DFT results

Within DFT (PBE), Sr3SiSe (P3m1) is found to have a wavenumber of the lowest-lying optical phonon at the Brillouin zone centre (negative if imaginary) of 40.57 cm-1.
Within MACE-MPA-0+D3(BJ) (machine-learned potential), InSbSe3 (R3m) (+1.5% (0001) biaxial strain) is found to have a wavenumber of the lowest-lying optical phonon at the Brillouin zone centre (negative if imaginary) of 41.10 cm-1.
Within DFT (PBEsol), CuLiS (F-43m) (P = 4 GPa) is found to have a wavenumber of the lowest-lying optical phonon at the Brillouin zone centre (negative if imaginary) of 193.1 cm-1.
Within PET-MAD-S 1.6 (machine-learned potential), BaKF3 (Pm-3m) is found to have a wavenumber of the lowest-lying optical phonon at the Brillouin zone centre (negative if imaginary) of -158.0 cm-1.
KCaCO3F (P-6m2) (on the lattice of KSrCO3F) was studied in DFT (PBE), where its wavenumber of the lowest-lying optical phonon at the Brillouin zone centre (negative if imaginary) equals -95.01 cm-1, its average ε∞ equals 2.299, its static refractive index n(0) averaged over directions equals 1.516 and its signed birefringence (nε − nω) equals -0.131.
Within PET-OMAD-S (machine-learned potential), YGaN2 (P3m1) is found to have a wavenumber of the lowest-lying optical phonon at the Brillouin zone centre (negative if imaginary) of 25.65 cm-1.
HgCdTe2 (P3m1) was studied in DFT (PBEsol), where its wavenumber of the lowest-lying optical phonon at the Brillouin zone centre (negative if imaginary) equals 22.81 cm-1.
rhombohedral NbLiO3 (R3c) (-3% (0001) biaxial strain) was studied in DFT (LDA), where its wavenumber of the lowest-lying optical phonon at the Brillouin zone centre (negative if imaginary) equals 165.4 cm-1.
Within CHGNet 0.3.0 (machine-learned potential), Hg2Pr (P6/mmm) (remark: not the ground state) is found to have a wavenumber of the lowest-lying optical phonon at the Brillouin zone centre (negative if imaginary) of 11.41 cm-1.
A 2D slab of WS2 (biaxial in-plane strain ε = +0.75%) was studied in MACE-MPA-0 (machine-learned potential), where its wavenumber of the lowest-lying optical phonon at the Brillouin zone centre (negative if imaginary) equals 258.6 cm-1.
Within DFT (LDA), alpha-NiS (P63/mmc) (+2.4% biaxial strain in the (0001) plane) is found to have a wavenumber of the lowest-lying optical phonon at the Brillouin zone centre (negative if imaginary) of 57.64 cm-1.
Within MACE-MPA-0 (machine-learned potential), TiMg2SiO6 (R3) (uniaxially strained by +1% along [0001]) is found to have a wavenumber of the lowest-lying optical phonon at the Brillouin zone centre (negative if imaginary) of 212.8 cm-1.
Within MACE-MPA-0 (machine-learned potential), Ga3GdO6 (Cm) (same cell size and shape as InGa3O6) is found to have a wavenumber of the lowest-lying optical phonon at the Brillouin zone centre (negative if imaginary) of -54.03 cm-1.
Within DFT (PBEsol), WHfC2 (P4/mmm) (same cell size and shape as HfTaC2) is found to have a wavenumber of the lowest-lying optical phonon at the Brillouin zone centre (negative if imaginary) of 130.4 cm-1.
Within PBE+D3(BJ), MoSSe (P-6m2) (+0.75% (0001) biaxial strain) is found to have a wavenumber of the lowest-lying optical phonon at the Brillouin zone centre (negative if imaginary) of 33.40 cm-1.
Fe3Nb (Fm-3m) was studied in SevenNet-l3i5 (machine-learned potential), where its wavenumber of the lowest-lying optical phonon at the Brillouin zone centre (negative if imaginary) equals 200.8 cm-1.